Simulation summary

| Formula | Symmetry | Method | Remark | ΔE_f [eV atom⁻¹] |
|---|---|---|---|---|
| trigonal Zr2S3Te | P3m1 | r2SCAN | doubtful: it includes the strain energy of another functional's geometry | -1.61 |